Calculated properties

Within GGA-PBEsol, a boron atom occupying a silicon lattice site (site 2 of 2) in α-silicon nitride in P31c, no. 159 (1 in 12) is found to have a substitutional energy of 2.68 eV.